compound  symmetry  system  theory  average bond length from Ta to its 3 closest atoms [Å]  average bond length from W to its 3 closest atoms [Å]
TiTaWVC$_2$  Pm  superlattice period 1 + 1  r2SCAN  2.149  2.105